[r2SCAN+U shifted to the HSE06 gap] Cr(SeO3)F [P-1, triclinic]: photon energy hν at the 1 per micron onset of direct absorption = 4.32 eV, calculated optical absorption onset relative to E_g = 0.19 eV, photon energy hν at the 10 per micron onset of direct absorption = 5.29 eV, optical absorption coefficient for vertical transitions at a wavelength of 589 nm = 0.00 per μm, maximum theoretical PV efficiency for a 0.5-micrometer-thick absorber (direct absorption only) = 0.0 %
[r2SCAN+rVV10] KTl2YCl6 [P21/c]: CBM effective mass = 1.40 m_0
[r2SCAN] Sr3In2Sn [Cmmm, orthorhombic]: Fermi-level DOS projected onto Sr 4d orbitals (per eV per Sr atom) = 0.18, Fermi-level DOS projected onto In 5s orbitals (per eV per In atom) = 0.047, Fermi-level DOS projected onto In 5p orbitals (per eV per In atom) = 0.32, Fermi-level DOS projected onto Sn 5s orbitals (per eV per Sn atom) = 0.028, Fermi-level DOS projected onto Sn 5p orbitals (per eV per Sn atom) = 0.42
[r2SCAN] LaCu4Al2 [I4/mmm, tetragonal]: average net Bader charge per La atom = 1.40 e, average net Bader charge per Cu atom = -0.75 e, average net Bader charge per Al atom = 0.80 e
[r2SCAN] LiCa2Ge3 [Pnnm, orthorhombic]: unscreened free-electron (Drude) plasma energy = 2.64 eV, minimum Drude plasma frequency over polarization directions = 0.66 eV, lowest-energy plasmon = 13.85 eV, total solar absorptance of an opaque surface = 58 %, luminous transmittance T_lum for a 10 nm thin film = 29 %, bandwidth of hyperbolic dispersion = 0.78 eV
[r2SCAN+rVV10 shifted to the HSE06 gap] C6H4N3Cl [P-1]: long-wavelength limit of the optical refractive index n_∞ = 1.93, ion-clamped dielectric constant = 3.72, RI at 589 nm = 2.01, birefringence in the long-wavelength limit = 0.607, Δn(589 nm) = 0.714, constringence = 15
[r2SCAN+U] CaNpVO6 [P21/c, monoclinic]: modulus of the vanadium nuclear quadrupole coupling e²Qq/h = 9.18 MHz, V NQR frequency ν_NQR (highest line) = 1.91 MHz
[r2SCAN] LaYAu4 [P4/mmm, tetragonal]: Fermi-level density of states g(E_F) in the presence of SOC = 0.46 per eV per atom
[r2SCAN+rVV10] SiH [P-3m1, trigonal]: nearest-neighbour bond length d(Si–H) = 1.49 Å
[r2SCAN] Sc4SnAsSe2 [P2/m, monoclinic]: Sc 3d orbital occupancy per atom = 1.8, centroid of the occupied Sc 3d PDOS (E_F = 0) = -2.86 eV, Sn 5s orbital occupancy per atom = 1.4, centroid of the occupied Sn 5s PDOS (E_F = 0) = -7.75 eV, Sn 5p orbital occupancy per atom = 3.3, centroid of the occupied Sn 5p PDOS (E_F = 0) = -2.08 eV
[r2SCAN] CaZrO3 [Pnma, orthorhombic]: CBM effective mass = 3.80 m_0
[r2SCAN+rVV10] ZrInBi [P4/nmm, tetragonal]: heat of formation = -0.3 eV atom⁻¹
[r2SCAN] Y8Ni2Pd [C2/m, monoclinic]: Curie–Weiss θ = 59 K
[r2SCAN] Sc3HfCu4 [R-3m, rhombohedral]: Im ε_inter at ħω = 0.5 eV = 71, Im ε_inter at ħω = 0.75 eV = 43, Im ε_inter at ħω = 1 eV = 19, Im ε_inter at ħω = 1.25 eV = 12, Im ε_inter at ħω = 1.5 eV = 9.4, Im ε_inter at ħω = 2 eV = 8.6
[r2SCAN+U shifted to the HSE06 gap] Y2CoGeO6 [P21/c, monoclinic]: index of refraction at 589 nm almost perpendicular to the ab-plane = 2.00, RI at 589 nm (vibration direction 8° from a) = 2.03, n (λ = 589 nm, E at 6° to b) = 2.03
[r2SCAN+rVV10] SrAg2SnSe3S [P1]: average net Bader charge per Ag atom = 0.31 e, average net Bader charge per Sr atom = 1.58 e, average net Bader charge per Sn atom = 1.35 e, average net Bader charge per Se atom = -0.86 e, average net Bader charge per S atom = -0.98 e